Calculated properties

We ran PET-OMat-S (machine-learned potential) on Si substituting for Al (site 2 of 2) in Ga3AlAs4 (R3m) (1 in 6) and found that its substitution energy is 1.32 eV.